Computed values

When TmRh3B2 in P6/mmm, hexagonal is calculated with r2SCAN, harmonic, the lowest optical phonon at Γ (negative if imaginary) by r2SCAN is 76 cm⁻¹, the highest phonon at Γ without the LO shift by r2SCAN is 605 cm⁻¹, the lowest phonon among the waves that double the cell (negative if imaginary) by r2SCAN is 41 cm⁻¹, the most imaginary phonon (negative, or 0 if there is none) by r2SCAN is 0 cm⁻¹, the top of the phonon spectrum by r2SCAN is 693 cm⁻¹ and the mean phonon frequency by r2SCAN is 242 cm⁻¹.

When NaRh2O4H in P-3m1 is calculated with r2SCAN, harmonic, the lowest optical phonon at Γ (negative if imaginary) by r2SCAN is 62 cm⁻¹, the highest phonon at Γ without the LO shift by r2SCAN is 1374 cm⁻¹, the lowest phonon among the waves that double the cell (negative if imaginary) by r2SCAN is -626 cm⁻¹, the most imaginary phonon (negative, or 0 if there is none) by r2SCAN is -721 cm⁻¹ and the top of the phonon spectrum by r2SCAN is 1681 cm⁻¹.

When Cs2K2ZnP2 in R-3m, rhombohedral (element: K) is calculated with r2SCAN+rVV10, harmonic, the lowest optical phonon at Γ (negative if imaginary) by r2SCAN is 42 cm⁻¹, the highest phonon at Γ without the LO shift by r2SCAN is 419 cm⁻¹, the lowest phonon among the waves that double the cell (negative if imaginary) by r2SCAN is 24 cm⁻¹, the most imaginary phonon (negative, or 0 if there is none) by r2SCAN is 0 cm⁻¹, the top of the phonon spectrum by r2SCAN is 445 cm⁻¹ and the mean phonon frequency by r2SCAN is 117 cm⁻¹.

We ran r2SCAN, harmonic on La3SnC in Pm-3m and found that its lowest optical phonon at Γ (negative if imaginary) by r2SCAN is 77 cm⁻¹, its highest phonon at Γ without the LO shift by r2SCAN is 218 cm⁻¹, its lowest phonon among the waves that double the cell (negative if imaginary) by r2SCAN is 24 cm⁻¹, its most imaginary phonon (negative, or 0 if there is none) by r2SCAN is 0 cm⁻¹, its top of the phonon spectrum by r2SCAN is 401 cm⁻¹ and its mean phonon frequency by r2SCAN is 126 cm⁻¹.

When K3BaSbTe in P-6m2 (element: Ba) is calculated with r2SCAN, harmonic, the lowest optical phonon at Γ (negative if imaginary) by r2SCAN is 47 cm⁻¹, the highest phonon at Γ without the LO shift by r2SCAN is 141 cm⁻¹, the lowest phonon among the waves that double the cell (negative if imaginary) by r2SCAN is 10 cm⁻¹, the most imaginary phonon (negative, or 0 if there is none) by r2SCAN is 0 cm⁻¹, the top of the phonon spectrum by r2SCAN is 150 cm⁻¹ and the mean phonon frequency by r2SCAN is 83 cm⁻¹.

When (HF)4(ClF) in Cm, monoclinic is calculated with r2SCAN+D4, harmonic, the lowest optical phonon at Γ (negative if imaginary) by r2SCAN is 51 cm⁻¹, the highest phonon at Γ without the LO shift by r2SCAN is 3311 cm⁻¹, the lowest phonon among the waves that double the cell (negative if imaginary) by r2SCAN is 11 cm⁻¹, the most imaginary phonon (negative, or 0 if there is none) by r2SCAN is 0 cm⁻¹, the top of the phonon spectrum by r2SCAN is 3355 cm⁻¹ and the mean phonon frequency by r2SCAN is 757 cm⁻¹.

We ran r2SCAN, harmonic on SrHgS2 in C2/m (element: Sr) and found that its lowest optical phonon at Γ (negative if imaginary) by r2SCAN is 62 cm⁻¹, its highest phonon at Γ without the LO shift by r2SCAN is 365 cm⁻¹, its lowest phonon among the waves that double the cell (negative if imaginary) by r2SCAN is 9 cm⁻¹, its most imaginary phonon (negative, or 0 if there is none) by r2SCAN is 0 cm⁻¹, its top of the phonon spectrum by r2SCAN is 408 cm⁻¹ and its mean phonon frequency by r2SCAN is 154 cm⁻¹.

When YMgPt2 in Fm-3m, cubic is calculated with r2SCAN, harmonic, the lowest optical phonon at Γ (negative if imaginary) by r2SCAN is 66 cm⁻¹, the highest phonon at Γ without the LO shift by r2SCAN is 240 cm⁻¹, the lowest phonon among the waves that double the cell (negative if imaginary) by r2SCAN is 26 cm⁻¹, the most imaginary phonon (negative, or 0 if there is none) by r2SCAN is -15 cm⁻¹ and the top of the phonon spectrum by r2SCAN is 261 cm⁻¹.

When Sc2Ta4O2Se11 in C2/m is calculated with r2SCAN+rVV10, harmonic, the lowest optical phonon at Γ (negative if imaginary) by r2SCAN is -116 cm⁻¹, the highest phonon at Γ without the LO shift by r2SCAN is 817 cm⁻¹, the lowest phonon among the waves that double the cell (negative if imaginary) by r2SCAN is -115 cm⁻¹, the most imaginary phonon (negative, or 0 if there is none) by r2SCAN is -116 cm⁻¹ and the highest phonon by r2SCAN with dispersion forces is 817 cm⁻¹.

We ran r2SCAN, harmonic on rock-salt TiN in Fm-3m and found that its lowest optical phonon at Γ (negative if imaginary) by r2SCAN is 522 cm⁻¹, its highest phonon at Γ without the LO shift by r2SCAN is 522 cm⁻¹, its lowest phonon among the waves that double the cell (negative if imaginary) by r2SCAN is 187 cm⁻¹, its most imaginary phonon (negative, or 0 if there is none) by r2SCAN is 0 cm⁻¹, its top of the phonon spectrum by r2SCAN is 601 cm⁻¹ and its mean phonon frequency by r2SCAN is 393 cm⁻¹.

When LuScRh2 in Fm-3m is calculated with r2SCAN, harmonic, the lowest optical phonon at Γ (negative if imaginary) by r2SCAN is 145 cm⁻¹, the highest phonon at Γ without the LO shift by r2SCAN is 223 cm⁻¹, the lowest phonon among the waves that double the cell (negative if imaginary) by r2SCAN is 82 cm⁻¹, the most imaginary phonon (negative, or 0 if there is none) by r2SCAN is 0 cm⁻¹, the top of the phonon spectrum by r2SCAN is 255 cm⁻¹ and the mean phonon frequency by r2SCAN is 147 cm⁻¹.

When CsTaB2O6 in Pmn2_1, orthorhombic is calculated with r2SCAN, harmonic, the lowest optical phonon at Γ (negative if imaginary) by r2SCAN is 14 cm⁻¹, the highest phonon at Γ without the LO shift by r2SCAN is 1532 cm⁻¹, the lowest phonon among the waves that double the cell (negative if imaginary) by r2SCAN is -13 cm⁻¹ and the top of the phonon spectrum by r2SCAN is 1533 cm⁻¹.